Co on Ge's site in rutile GeO2 [P42/mnm] (net spin 2 μB at charge -1 and 3 μB at charge -2, in a metastable form at charge -1) was studied in HISS (remark: a lower electronic state was found; such values missed their lab check), where its vertical emission energy for radiative capture of an electron by the defect in charge state -1 equals 0.69 eV, its vertical photoionization energy for electron emission from charge state -2 equals 3.16 eV, its vertical PL energy, valence band hole captured by the defect at q = -2 equals 1.88 eV and its vertical photoionization energy for hole emission from charge state -1 equals 4.35 eV.

A pair made of the nitrogen self-interstitial and an interstitial hydrogen atom in wurtzite GaN (spin-polarized, total moment 0 μB at charge state +2 and 1 μB at charge state +1) was studied in HISS (remark: the pair isn't bound at some charges; such values missed their lab check), where its vertical emission energy for radiative capture of an electron by the defect in charge state +2 equals 2.50 eV and its vertical photoionization energy for hole emission from charge state +2 equals 1.56 eV.